## w-AlN, Sr dopant on an Al site, charge 0, spin 1/2, about Cs symmetry, nucleus: Al with 4 N at 1.87 to 1.90 Å, 4.48 Å from the atom with the most spin, mean of 2 alike
HSE06 results
remark: the isotropic part lacks core polarization
a_iso(²⁷Al): 4.00 MHz
²⁷Al anisotropic hyperfine constant b (A∥ = a + 2b): 1.67 MHz